r²SCAN gives W solute at the (20-21)[1-210] symmetrical tilt grain boundary in hcp Ru (one segregated atom for every 0.72 nm² of boundary) (remark: not checked against measurements; the host has moments that may be an artifact) a ΔE_seg,FS from substitutional bulk Ru, solute in as-cleaved position, negative if bound of 0.12 eV.